Calculated properties

- amorphous In-Zn oxide (In:Zn = 1:5), Zn atom (neighbours O at 1.98, 2.02, 2.02 and 2.49 Å; H at 1.71 Å; nearest metal Zn at 3.12 Å; 1.71 Å from the defect) at interstitial H (charge -1; as H on metal; nearest metals Zn at 1.7 Å, In at 1.9 Å, In at 2.8 Å, Zn at 2.8 Å and Zn at 2.9 Å): DFT-r2SCAN (remark: not checked against measurements; a learned potential made the glass; usually not the lowest form at this charge; without the cell's charged background, about 0.2 eV higher per unit of positive charge; with the core hole its sign may differ) initial-state zinc 1s core-electron binding energy minus its mean value in the film without defects 0.00 eV, initial-state contribution to the Zn 1s binding energy shift, referenced to the same atom with no defect present 0.13 eV
- amorphous Ga-Zn-O with Ga:Zn = 1:2, Zn atom (bonded to 4 O; 2.29 Å from the defect) at interstitial H (charge +1; as a hydroxyl; nearest metals Zn at 2.3 Å, Zn at 2.4 Å, Ga at 2.5 Å, Zn at 2.8 Å and Zn at 3.0 Å): DFT-r2SCAN (remark: not checked against measurements; a learned potential made the glass; without the cell's charged background, about 0.2 eV higher per unit of positive charge; with the core hole its sign may differ) initial-state zinc 1s core-electron binding energy minus its mean value in the film without defects -0.37 eV, initial-state contribution to the Zn 1s binding energy shift, referenced to the same atom with no defect present -0.03 eV